| crystal | symmetry | case | method | remark | result |
|---|---|---|---|---|---|
| Rh₂Si | Pnma | 0.2 at.% excess Rh | r2SCAN + dilute-defect thermodynamics | this method missed its lab check on diffusion in compounds; a lower path may exist | Ea,eff(V_Si, ∥b, 300 °C), formation + migration 3.41 eV; effective activation energy for diffusion along b via the Rh antisite-vacancy pair at 300 °C (formation + migration) 2.87 eV; Q_eff for b-axis diffusion via divacancies at 300 °C, E_f + Em 3.34 eV |
| TiSi2 | Fddd | 0.2 at.% excess Ti, with a the shortest axis and c the longest | PBEsol + dilute-defect thermodynamics | the same calculation in r2SCAN missed its lab check on diffusion in compounds | apparent activation energy for a-axis diffusion by the Si vacancy mechanism at 300 °C, vacancy formation plus migration 2.38 eV; apparent activation energy for a-axis diffusion by the Ti vacancy mechanism at 300 °C, vacancy formation plus migration 8.05 eV; Ea,eff(Si_i, ∥a, 300 °C), formation plus migration 3.38 eV; Ea,eff(Ti_i, ∥a, 300 °C), formation plus migration 3.34 eV |
| CaSi | Cmcm | 0.2 at.% excess Si | r2SCAN + dilute-defect thermodynamics | this method missed its lab check on diffusion in compounds; a lower path may exist; uses lower magnetic states in which it wasn't relaxed | Ea,eff(V_Si, ∥b, 300 °C), formation + migration 6.13 eV; effective activation energy for diffusion along b via the Ca antisite-vacancy pair at 300 °C (formation + migration) 10.14 eV; effective activation energy for diffusion along b via the Si antisite-vacancy pair at 300 °C (formation + migration) 0.99 eV; Q_eff for b-axis diffusion via divacancies at 300 °C, E_f + Em 4.68 eV; sum of effective formation and migration energies for Ca interstitial diffusion along b at 300 °C 6.46 eV; sum of effective formation and migration energies for Si interstitial diffusion along b at 300 °C 2.17 eV |
| HfSi | Pnma | 0.2 at.% excess Hf | RPBE + dilute-defect thermodynamics | the same calculation in r2SCAN missed its lab check on diffusion in compounds | effective activation energy of Si vacancy diffusion along the c axis at 300 °C (formation + migration) 3.30 eV; apparent c-axis diffusion activation energy at 300 °C, Hf antisite–vacancy complex mechanism, formation plus migration 2.99 eV; c-axis effective activation energy for diffusion mediated by Si interstitials at 300 °C, E_f + Em 7.93 eV |
| yttrium monosilicide | Cmcm | 0.2 at.% excess Y | RPBE + dilute-defect thermodynamics | the same calculation in r2SCAN missed its lab check on diffusion in compounds; a lower path may exist | apparent activation energy for a-axis diffusion by the Si vacancy mechanism at 300 °C, vacancy formation plus migration 4.15 eV; Arrhenius activation energy of Da for the Si antisite-vacancy pair at 300 °C, including defect formation and migration 10.60 eV; total effective activation energy along a for diffusion by vacancy pairs (divacancies) at 300 °C, formation plus migration 4.99 eV; Ea,eff(Si_i, ∥a, 300 °C), formation plus migration 5.80 eV |
| zirconium disilicide | Cmcm | 0.2 at.% excess Zr | r2SCAN + dilute-defect thermodynamics | this method missed its lab check on diffusion in compounds | Ea,eff(V_Si, ∥b, 300 °C), formation + migration 1.60 eV; sum of effective formation and migration energies for Si interstitial diffusion along b at 300 °C 5.27 eV |
| ZrSi | Cmcm | 0.2 at.% excess Si | RPBE + dilute-defect thermodynamics | the same calculation in r2SCAN missed its lab check on diffusion in compounds; a lower path may exist | Ea,eff(V_Si, ∥b, 300 °C), formation + migration 8.29 eV; Ea,eff(V_Zr, ∥b, 300 °C), formation + migration 5.15 eV; effective activation energy for diffusion along b via the Si antisite-vacancy pair at 300 °C (formation + migration) 3.58 eV; effective activation energy for diffusion along b via the Zr antisite-vacancy pair at 300 °C (formation + migration) 13.87 eV; Q_eff for b-axis diffusion via divacancies at 300 °C, E_f + Em 6.35 eV; sum of effective formation and migration energies for Si interstitial diffusion along b at 300 °C 5.40 eV |
| palladium silicide | P6̄2m | 0.2 at.% excess Si | r2SCAN + dilute-defect thermodynamics | this method missed its lab check on diffusion in compounds; a lower path may exist; the crystal distorts easily, so it may depend on the cell | effective activation energy for Si-vacancy-mediated diffusion in the basal plane at 300 °C (formation + migration) 4.09 eV; Q_eff ⊥ c (300 °C, Si antisite-vacancy pair, formation + migration) 2.28 eV; in-plane (basal) effective diffusion activation energy for interstitial Si at 300 °C, sum of formation and migration energies 3.22 eV |
| ditantalum silicide | I4/mcm | 0.2 at.% excess Ta | r2SCAN + dilute-defect thermodynamics | this method missed its lab check on diffusion in compounds; a lower path may exist | effective activation energy for Si-vacancy-mediated diffusion in the basal plane at 300 °C (formation + migration) 7.57 eV; Q_eff ⊥ c (300 °C, Si antisite-vacancy pair, formation + migration) 12.74 eV; Q_eff ⊥ c (300 °C, Ta antisite-vacancy pair, formation + migration) 6.50 eV; in-plane (basal) effective diffusion activation energy for interstitial Si at 300 °C, sum of formation and migration energies 9.76 eV |
| titanium monosilicide | Pnma | 0.2 at.% excess Ti | PBEsol + dilute-defect thermodynamics | the same calculation in r2SCAN missed its lab check on diffusion in compounds | effective activation energy of Si vacancy diffusion along the c axis at 300 °C (formation + migration) 3.56 eV; effective activation energy of Ti vacancy diffusion along the c axis at 300 °C (formation + migration) 7.58 eV; effective diffusion activation energy parallel to c at 300 °C, divacancy mechanism, including formation and migration terms 5.87 eV; c-axis effective activation energy for diffusion mediated by Si interstitials at 300 °C, E_f + Em 7.42 eV |
| lutetium monosilicide | Cmcm | 0.2 at.% excess Lu | r2SCAN + dilute-defect thermodynamics | this method missed its lab check on diffusion in compounds; a lower path may exist | Ea,eff(V_Si, ∥b, 300 °C), formation + migration 4.70 eV; effective activation energy for diffusion along b via the Lu antisite-vacancy pair at 300 °C (formation + migration) 4.12 eV; effective activation energy for diffusion along b via the Si antisite-vacancy pair at 300 °C (formation + migration) 11.92 eV; Q_eff for b-axis diffusion via divacancies at 300 °C, E_f + Em 5.48 eV |
| W5Si3 | I4/mcm | 0.2 at.% excess Si | PBEsol + dilute-defect thermodynamics | the same calculation in r2SCAN missed its lab check on diffusion in compounds; a lower path may exist | effective activation energy for Si-vacancy-mediated diffusion in the basal plane at 300 °C (formation + migration) 7.57 eV; Q_eff ⊥ c (300 °C, Si antisite-vacancy pair, formation + migration) 4.31 eV; Q_eff ⊥ c (300 °C, W antisite-vacancy pair, formation + migration) 9.21 eV; in-plane (basal) effective diffusion activation energy for interstitial W at 300 °C, sum of formation and migration energies 7.61 eV |
| iridium monosilicide | Pnma | 0.2 at.% excess Si | r2SCAN + dilute-defect thermodynamics | this method missed its lab check on diffusion in compounds; the perfect crystal would probably distort at 0 K; the crystal distorts easily, so it may depend on the cell; may not be converged with the cell's size | Ea,eff(V_Si, ∥b, 300 °C), formation + migration 4.76 eV; effective activation energy for diffusion along b via the Ir antisite-vacancy pair at 300 °C (formation + migration) 9.00 eV; sum of effective formation and migration energies for Ir interstitial diffusion along b at 300 °C 5.43 eV; sum of effective formation and migration energies for Si interstitial diffusion along b at 300 °C 2.02 eV |
| rhodium silicide | Pnma | 0.2 at.% excess Rh | r2SCAN + dilute-defect thermodynamics | this method missed its lab check on diffusion in compounds | Ea,eff(V_Si, ∥b, 300 °C), formation + migration 1.43 eV; sum of effective formation and migration energies for Rh interstitial diffusion along b at 300 °C 2.59 eV; sum of effective formation and migration energies for Si interstitial diffusion along b at 300 °C 5.02 eV |
| niobium disilicide | P6₂22 | 0.2 at.% excess Nb | RPBE + dilute-defect thermodynamics | the same calculation in r2SCAN missed its lab check on diffusion in compounds | effective activation energy of Si vacancy diffusion along the c axis at 300 °C (formation + migration) 1.97 eV; apparent c-axis diffusion activation energy at 300 °C, Nb antisite–vacancy complex mechanism, formation plus migration 1.59 eV; c-axis effective activation energy for diffusion mediated by Nb interstitials at 300 °C, E_f + Em 4.54 eV; c-axis effective activation energy for diffusion mediated by Si interstitials at 300 °C, E_f + Em 4.70 eV |
| dinickel silicide | Pnma | 0.2 at.% excess Ni | RPBE + dilute-defect thermodynamics | the same calculation in r2SCAN missed its lab check on diffusion in compounds; a lower path may exist | apparent activation energy for a-axis diffusion by the Si vacancy mechanism at 300 °C, vacancy formation plus migration 2.26 eV; Arrhenius activation energy of Da for the Ni antisite-vacancy pair at 300 °C, including defect formation and migration 2.37 eV; total effective activation energy along a for diffusion by vacancy pairs (divacancies) at 300 °C, formation plus migration 2.21 eV |
| palladium monosilicide | Pnma | 0.2 at.% excess Si | r2SCAN + dilute-defect thermodynamics | this method missed its lab check on diffusion in compounds | effective activation energy of Si vacancy diffusion along the c axis at 300 °C (formation + migration) 2.65 eV; c-axis effective activation energy for diffusion mediated by Pd interstitials at 300 °C, E_f + Em 4.36 eV; c-axis effective activation energy for diffusion mediated by Si interstitials at 300 °C, E_f + Em 2.58 eV |
| hafnium disilicide | Cmcm | 0.2 at.% excess Hf | r2SCAN + dilute-defect thermodynamics | this method missed its lab check on diffusion in compounds | Ea,eff(V_Si, ∥b, 300 °C), formation + migration 1.77 eV; effective activation energy for diffusion along b via the Hf antisite-vacancy pair at 300 °C (formation + migration) 3.76 eV; sum of effective formation and migration energies for Si interstitial diffusion along b at 300 °C 5.54 eV |
| Ti5Si3 | P63/mcm | 0.2 at.% excess Si | r2SCAN + dilute-defect thermodynamics | this method missed its lab check on diffusion in compounds; a lower path may exist | effective activation energy for Si-vacancy-mediated diffusion in the basal plane at 300 °C (formation + migration) 7.94 eV |
| tantalum disilicide | P6₂22 | 0.2 at.% excess Ta | r2SCAN + dilute-defect thermodynamics | this method missed its lab check on diffusion in compounds | effective activation energy for Si-vacancy-mediated diffusion in the basal plane at 300 °C (formation + migration) 1.50 eV; Q_eff ⊥ c (300 °C, Ta antisite-vacancy pair, formation + migration) 2.49 eV; in-plane (basal) effective diffusion activation energy for interstitial Si at 300 °C, sum of formation and migration energies 5.65 eV |
| NiSi | Pnma | 0.2 at.% excess Si | RPBE + dilute-defect thermodynamics | the same calculation in r2SCAN missed its lab check on diffusion in compounds | Ea,eff(V_Si, ∥b, 300 °C), formation + migration 3.24 eV; effective activation energy for diffusion along b via the Ni antisite-vacancy pair at 300 °C (formation + migration) 6.75 eV; Q_eff for b-axis diffusion via divacancies at 300 °C, E_f + Em 2.95 eV; sum of effective formation and migration energies for Ni interstitial diffusion along b at 300 °C 4.13 eV; sum of effective formation and migration energies for Si interstitial diffusion along b at 300 °C 2.54 eV |
| scandium monosilicide | Cmcm | 0.2 at.% excess Si | PBEsol + dilute-defect thermodynamics | the same calculation in r2SCAN missed its lab check on diffusion in compounds; a lower path may exist | apparent activation energy for a-axis diffusion by the Si vacancy mechanism at 300 °C, vacancy formation plus migration 7.56 eV; Arrhenius activation energy of Da for the Si antisite-vacancy pair at 300 °C, including defect formation and migration 2.51 eV; total effective activation energy along a for diffusion by vacancy pairs (divacancies) at 300 °C, formation plus migration 5.51 eV |